Calculated properties

1. monoclinic Ca2Zn3Al (space group Cm): r²SCAN average DOS within approximately ±0.2 eV of the Fermi level 0.416 states/eV per atom
2. Fe2Co3, (0001) film, about 8 Å thick ({111} on the underlying cubic axes), with Ni for the outermost Co: PBEsol average DOS within approximately ±0.2 eV of the Fermi level 0.944 states/eV per atom, spin polarisation near the Fermi level -70.55 %, maximum spin magnetic moment on a single atom 2.798 μB
3. tetragonal TaGeSb (100) (space group P4/nmm), 7.4-Å-thick slab: r²SCAN average DOS within approximately ±0.2 eV of the Fermi level 0.740 states/eV per atom
4. Au3Cu2, thin (001)-oriented layer, approximately 13 Å in thickness, {111}-oriented in the parent tetragonal frame, zinc in place of the outermost gold: PBEsol average DOS within approximately ±0.2 eV of the Fermi level 0.290 states/eV per atom
5. Ir2NiGe4, (001) film, about 11 Å thick (on the ordered crystal's own axes), with Co for the outermost Ir: HSE06 average DOS within approximately ±0.2 eV of the Fermi level 0.361 states/eV per atom
6. hexagonal Co2Ni2InSb (11-20) (space group P-6m2), 6.4-Å-thick slab: PBEsol (remark: not the ground state) average DOS within approximately ±0.2 eV of the Fermi level 1.319 states/eV per atom, spin polarisation near the Fermi level -55.18 %, maximum spin magnetic moment on a single atom 1.639 μB
7. orthorhombic Ag4CuIn (010) (space group Amm2), 8.8-Å-thick slab: MS-PBEl (remark: doubtful) average DOS within approximately ±0.2 eV of the Fermi level 0.378 states/eV per atom
8. trigonal La2YO3 (10-10) (space group P-3m1), 12.1-Å-thick slab: BEEF-vdW average DOS within approximately ±0.2 eV of the Fermi level 0.479 states/eV per atom
9. OsOF3 (space group Cmcm): LDA (remark: doubtful) average DOS within approximately ±0.2 eV of the Fermi level 0.144 states/eV per atom
10. Zr2TiN (space group Immm): LDA average DOS within approximately ±0.2 eV of the Fermi level 0.811 states/eV per atom, average Fermi velocity 2.798 10⁵ m/s
11. orthorhombic TiCu4 (001) (space group Pnma), 6.4-Å-thick slab: r2SCAN+rVV10 average DOS within approximately ±0.2 eV of the Fermi level 0.492 states/eV per atom
12. orthorhombic Cu2GeSe2Te (space group Imm2): SCAN+rVV10 average DOS within approximately ±0.2 eV of the Fermi level 0.058 states/eV per atom
13. orthorhombic Au2GaSn2 (010) (space group Cmc21), 6.5-Å-thick slab: HSE06 average DOS within approximately ±0.2 eV of the Fermi level 0.206 states/eV per atom
14. orthorhombic MgTiAu4 (010) (space group Cmmm), 4.3-Å-thick slab: PBEsol average DOS within approximately ±0.2 eV of the Fermi level 1.060 states/eV per atom
15. rhombohedral Co4NiCu2 (11-20) (space group R3m), 6.1-Å-thick slab: PBEsol average DOS within approximately ±0.2 eV of the Fermi level 1.051 states/eV per atom, spin polarisation near the Fermi level -68.67 %, maximum spin magnetic moment on a single atom 1.903 μB
16. Sr3MgIn2, thin (110)-oriented layer, approximately 9 Å thick, with Sn on the outermost In sites: PBEsol average DOS within approximately ±0.2 eV of the Fermi level 0.631 states/eV per atom
17. monoclinic NiGeP3 (010) (space group Cc), 15.8-Å-thick slab: HISS average DOS within approximately ±0.2 eV of the Fermi level 0.197 states/eV per atom
18. L12 YPd3 (space group Pm-3m), (111) surface, 4.7 Å film: r2SCAN+SOC average DOS within approximately ±0.2 eV of the Fermi level 0.452 states/eV per atom
19. rhombohedral Ti4Mo3 (0001) (space group R-3m), 12.8-Å-thick slab: WC average DOS within approximately ±0.2 eV of the Fermi level 1.487 states/eV per atom
20. orthorhombic Y2GaSi2 (100) (space group Immm), 6.0-Å-thick slab: HISS average DOS within approximately ±0.2 eV of the Fermi level 0.542 states/eV per atom
21. Ta3W2C5 (space group Immm): HSE06 average DOS within approximately ±0.2 eV of the Fermi level 0.305 states/eV per atom
22. Co4Cu, (110) film, about 12 Å thick ({210} on the underlying cubic axes), with Ni for the outermost Co: HSE06 average DOS within approximately ±0.2 eV of the Fermi level 0.197 states/eV per atom, spin polarisation near the Fermi level 29.92 %, maximum spin magnetic moment on a single atom 2.139 μB
23. tetragonal SrAg2GaS4 (100) (space group I-42m), 13.5-Å-thick slab: r2SCAN+D3(BJ) (remark: doubtful: the cells may differ in a second way, such as a distortion that only some of them made, so their differences needn't come from the stated change) average DOS within approximately ±0.2 eV of the Fermi level 0.401 states/eV per atom
24. cubic TiRuFeAl (110) (space group F-43m), 8.4-Å-thick slab: BEEF-vdW average DOS within approximately ±0.2 eV of the Fermi level 0.874 states/eV per atom, spin polarisation near the Fermi level -38.40 %, maximum spin magnetic moment on a single atom 1.953 μB